[rev-vdW-DF2] 1T-TiS2 (P-3m1, #164), Ti-site Al, 1 out of 9: substitution energy E_sub = 2.04 eV
[DFT (PBE)] MgAgAs-type LuAuSn, (110)-oriented surface, 11.6 Å thick film: average DOS within approximately ±0.2 eV of the Fermi level = 0.431 states/eV per atom
[r2SCAN meta-GGA] PbCdTe2 (R-3m, #166): average DOS within approximately ±0.4 eV of the Fermi level = 0.093 states/eV per atom
[DFT (PBE)] Zn2SO (P-4m2, #115): polycrystalline shear modulus in the Voigt-Reuss-Hill approximation = 35.49 GPa, isotropic Young's modulus in the Voigt–Reuss–Hill (VRH) scheme = 94.34 GPa, excess enthalpy over a mechanical mixture of F-43m ZnO and F-43m ZnS = 94.59 meV/atom, ν (Hill average) = 0.329, longitudinal sound velocity v_l (polycrystalline) = 5.469 km s⁻¹, speed of sound (shear waves, polycrystal) = 2.760 km s⁻¹
[BLYP] Sn2PbSi3Ge6 (Cm): average DOS within approximately ±0.4 eV of the Fermi level = 0.069 states/eV per atom
[DFT (PBE)] HfTiN (Pmn21), (100) surface, 4.7 Å film: average DOS within approximately ±0.2 eV of the Fermi level = 1.000 states/eV per atom
[r2SCAN meta-GGA] CsRbCd2Br6 (Fm-3m): K_0 = 30 GPa
[DFT (PBEsol)] Al2Cu (P2/m, #10), (001)-oriented surface, 13.2 Å thick film: surface energy σ = 1.09 J m-2
[DFT (PBEsol)] rutile TiO2 (P42/mnm), (101) surface, 5.0 Å film: average nearest-neighbour interatomic distance = 1.798 Å, film thickness measured between the outermost atomic centers = 3.945 Å, shortest interatomic distance = 1.791 Å
[DFT (PBE)] YPb2TaO6 (Amm2, #38), (010)-oriented surface, 9.3 Å thick film: VBM depth below vacuum = 6.08 eV
[DFT-LDA] TiNbSi4 (F222, #22), Ti-site Zr, Zr doping level: 25%: average DOS within approximately ±0.4 eV of the Fermi level = 0.286 states/eV per atom
[PET-OMat-S (machine-learned potential)] CsMn2P2 (I4/mmm), (101) surface, 7.3 Å film: surface energy σ = 0.75 J m-2
[HSE06 hybrid DFT] ordered Cd0.2Hg0.8S (Imm2, #44): calculated energy gap = 0.70 eV
[DFT (PBEsol)] BiSb3Se3Te3, neutral missing Se atom (next to 2 Bi and 4 Sb) in a sheet, supercell size: 20 atoms (remark: doubtful): VBM depth below vacuum = 4.41 eV
[PW91] TiAg3 (Pm-3m): average DOS within approximately ±0.4 eV of the Fermi level = 1.137 states/eV per atom, electron spin polarization in an energy window around E_F = 45.85 %, max. atomic spin moment m_s = 1.436 μB
[MACE-MPA-0 (machine-learned potential)] CsKO (F-43m): E_form = -0.99 eV atom⁻¹
[PET-OMat-S+D3(BJ) (machine-learned potential)] In2GaAs3 (Cc, #9): E_form = -0.20 eV atom⁻¹
[PET-OMat-S (machine-learned potential)] PtNiAlAs (Pmn21, #31) (remark: without LO-TO splitting): maximum zone-center phonon frequency (no LO-TO splitting) = 311 cm⁻¹
[DFT (PBE)] Ge2NPO (Cc, #9): electron effective mass = 0.27 mₑ
[r2SCAN meta-GGA] ZnCd2F2Br4 (I4/mmm, #139) (remark: doubtful: it includes the strain energy of another functional's geometry): excess enthalpy over a mechanical mixture of I4/mmm Cd3F2Br4 and I4/mmm Zn3F2Br4 = 21.23 meV/atom
[DFT (PBEsol)] InGa2N2Sb (Cm, #8), neutral Sb-on-In antisite defect, supercell size: 30 atoms: average DOS within approximately ±0.4 eV of the Fermi level = 0.179 states/eV per atom
[HSEsol] SnS2 (I-42d), (110) surface, 7.6 Å film: calculated energy gap = 2.31 eV [experimental value: bulk SnS2 (hexagonal, P-3m1): band gap = 2.3 eV]
[PBE+D3(BJ)-ATM] ordered Ga0.5Al0.5P (P-4m2, #115), Ga-site Si, 1 out of 8 (remark: doubtful): substitution energy E_sub = 1.33 eV
[DFT (PBE)] ordered W0.5Mo0.5Si2 (C2/m, #12) (remark: doubtful: it includes the strain energy of another functional's geometry): E_form = -0.41 eV atom⁻¹
[SevenNet-0 (machine-learned potential)] GeSiN2O (P21, #4), neutral interstitial Li, relative to the pure elements, supercell of 30 atoms: E_f = -1.15 eV
[DFT-LDA] InGaSeTe (P3m1, #156), isolated sheet, 2-layer-thick film (remark: doubtful): E_vac − E_CBM = 4.81 eV
[DFT (PBE)] CoFe (Imma, #74), (010)-oriented surface, 7.9 Å thick film: work function Φ = 4.04 eV
[DFT (PBEsol)] TiVO4 (P21, #4): average DOS within approximately ±0.4 eV of the Fermi level = 0.435 states/eV per atom, electron spin polarization in an energy window around E_F = 83.79 %, max. atomic spin moment m_s = 0.908 μB
[DFT (PBE)] Hf2TaNbC4 (P2/m, #10), neutral missing Ta atom, supercell size: 32 atoms: average DOS within approximately ±0.4 eV of the Fermi level = 0.245 states/eV per atom
[HSE06 hybrid DFT] GaAl5As6 (Cm, #8): calculated maximum gap around the Fermi energy = 1.997 eV, calculated ε(lowest unoccupied) − ε(highest occupied) = 1.997 eV
[HSE06@PBE] CaMgTe2 (P3m1, #156), neutral missing Ca atom, 36-atom simulation cell, +1.2% equibiaxial strain parallel to (0001): calculated ε(lowest unoccupied) − ε(highest occupied) = 1.353 eV
[r2SCAN+rVV10] TaWS2Se2 (P3m1, #156), Se-site Sb (next to 3 W), 1 out of 8: average DOS within approximately ±0.4 eV of the Fermi level = 0.542 states/eV per atom